DFT results

crystal, symmetry, case, theory, remark, result
HfCoSi, Pnma, "W substituting for Hf, 12.5% W", DFT-PBEsol, -, N(E) within ~0.4 eV of E_F 0.631 states/eV per atom
L12 TaRh3, Pm-3m, "ruthenium atom occupying a tantalum lattice site (Ru_Ta), 1/8 substitution", DFT-r2SCAN, -, N(E) within ~0.4 eV of E_F 0.720 states/eV per atom
V2MoFe, P4/mmm, "copper atom occupying an iron lattice site (Cu_Fe), 1/8 substitution", DFT-HSE06, -, N(E) within ~0.4 eV of E_F 0.321 states/eV per atom
L10 AuCu, P4/mmm, "In substituting for Cu, 1 in 16", DFT-HSE06, doubtful: it relaxed to a cell whose proportions differ from the given one's by over 8%, N(E) within ~0.4 eV of E_F 0.241 states/eV per atom
Pd15PtGe8Si8, I4mm, -, DFT-HSE06, -, N(E) within ~0.4 eV of E_F 0.217 states/eV per atom
NiAs-type SnCu, -, "titanium atom occupying a tin lattice site (Ti_Sn), 1/16 substitution", BEEF-vdW, -, N(E) within ~0.4 eV of E_F 0.469 states/eV per atom
TaW2MoSe8, Cm, "tellurium atom occupying a selenium lattice site (Te_Se) (site 8 of 8), with 6.25% tellurium", r²SCAN+D3(BJ)-ATM, "doubtful: the cells may differ in a second way, such as a distortion that only some of them made, so their differences needn't come from the stated change", N(E) within ~0.4 eV of E_F 0.210 states/eV per atom
LiIrBi2O6, R3, "tellurium atom occupying a bismuth lattice site (Te_Bi) (site 1 of 2), 1/8 substitution", r²SCAN+rVV10+SOC, -, N(E) within ~0.4 eV of E_F 0.357 states/eV per atom
Mo2Ru3Si3Ge2, P2/m, "neutral germanium on the silicon site (Ge_Si) (next to 2 Ge, 4 Mo, 4 Ru and 4 Si), 30-atom host supercell", DFT-PBEsol, -, N(E) within ~0.4 eV of E_F 0.627 states/eV per atom
Au2Ag, Pnma, "neutral silver on the gold site (Ag_Au) (site 2 of 2), 24-atom host supercell", HISS, -, N(E) within ~0.4 eV of E_F 0.206 states/eV per atom
D03 Mn3Si, -, "iridium atom occupying a manganese lattice site (Ir_Mn) (next to 8 Mn), with 8.33% iridium", DFT (LDA), -, N(E) within ~0.4 eV of E_F 1.113 states/eV per atom; spin polarisation near the Fermi level 35.45 %; M_tot per cell 4.137 μ_B; largest atomic spin magnetic moment 1.927 μ_B
CoAl3, Cmcm, "neutral aluminum-site vacancy (V_Al) (12-fold site), 24-atom host supercell", DFT-PBEsol, -, N(E) within ~0.4 eV of E_F 0.441 states/eV per atom; spin polarisation near the Fermi level -1.19 %; M_tot per cell 0.134 μ_B; largest atomic spin magnetic moment 0.160 μ_B